First-principles data

Q: What does r2SCAN+rVV10 give for the etch step (*Si)(*SiF)SiF2 + H2O(g) → (*Si)SiF2(OH) + *SiHF (H2O breaking the Si-Si chain bond; once the site has reacted with 1 F2) on Si(110):F (1 F per top Si) (simulation cell of 1.25 nm²)?
A: The dipole change Δμ per cell along the outward surface normal (TS minus starting surface) is 0.27 e Å, the transition-state Hirshfeld charge of the reacting oxygen atom is -0.14 e, the transition-state Hirshfeld charge of the reacting hydrogen atom is 0.07 e and the out-of-plane dipole change per cell with the reaction products still adsorbed (relative to the surface before reaction, positive outwards) is 0.20 e Å.

Q: What does r2SCAN+rVV10 give for the reaction O-H* + PCl3 → O-PCl2* + HCl (first ligand exchange) on monoclinic HfO2(-111) hydroxylated to 2.3 terminal OH/nm² and 2.3 bridging OH/nm² (in-plane supercell area of 1.31 nm²)?
A: The Δμz per cell (z outward, surface after the step minus surface before, any gaseous product removed) is -0.01 e Å.

Q: What does r2SCAN+rVV10 give for the etch step (*Ge)Ge(OH)3 + HF(g) → *GeH + GeF(OH)3(g) (HF breaking the last Ge-Ge back bond; once the site has reacted with 2 H2O) on Ge(111), with one H on each top Ge atom (1.25 nm² cell) (remark: may include the relief of strain in an etched pit)?
A: The Δμ per cell along the outward normal (final minus initial surface, any gaseous product removed) is 0.00 e Å.

Task: estimate the r2SCAN+rVV10 result for the etch step *PH2 + *PH → *P + PH3(g) (PH3 forming from PH2 and a neighbouring PH; once the site has reacted with 3 HCl) on clean (110) facet of GaP (simulation cell of 1.25 nm²) (remark: the product's form varies between like surfaces).
Answer: Δμ per cell along the outward normal (final minus initial surface, any gaseous product removed) -0.27 e Å

Task: estimate the r2SCAN+rVV10 result for the reaction CH2CH(CH3)2* → H* + CH2C(CH3)2(g) (β-hydride elimination; the group's β H atom goes to a surface Ge atom that is two bonds from its site) at the two atoms of one dimer (Ge-CH2CH(CH3)2 and Ge-H) on otherwise clean Si(001)-(2×1) surface whose top layer is Ge (in-plane supercell area of 2.36 nm²).
Answer: outward dipole change Δμ per cell (TS − initial surface) 0.51 e Å and transition-state Hirshfeld charge of the reacting hydrogen atom -0.06 e

Q: What does r2SCAN+rVV10 give for the etch step (*N)SiF3 + HF(g) + H2O(g) → *NH + H2O(g) + SiF4(g) (HF breaking the last Si-N back bond, with H2O as the proton's relay; once the site has reacted with 2 HF; the site also has a dative bond to *NH2) on β-Si3N4(10-10) with a mixed termination of 4.5 NH2 nm⁻² and 4.5 NH nm⁻² (simulation cell of 1.32 nm²)?
A: The Δμ per cell along the outward normal (final minus initial surface, any gaseous product removed) is 0.22 e Å.

Task: estimate the r2SCAN+rVV10 result for the reaction O-H* + GeCl4 + H2O → O-GeCl3* + HCl + H2O (first ligand exchange) on (101)-oriented alpha-cristobalite SiO2 with a silanol number of 4.9 OH/nm2 (all single silanols) (in-plane supercell area of 1.63 nm²).
Answer: Δμz per cell (z outward, surface after the step minus surface before, any gaseous product removed) 0.15 e Å

Q: What does r2SCAN+rVV10 give for the reaction O-Zr(NEtMe)3* + H2O → O-Zr(NEtMe)2(OH)* + HNEtMe (co-reactant's ligand exchange; following O-H* + Zr(NEtMe)4 → O-Zr(NEtMe)3* + HNEtMe; the grafted Zr is bonded to one O and two OH of the surface) on hydroxylated α-Al2O3(0001) surface with 15.3 nm⁻² of bridging OH (in-plane supercell area of 1.37 nm²)?
A: The Δμz per cell (z outward, surface after the step minus surface before, any gaseous product removed) is -0.12 e Å.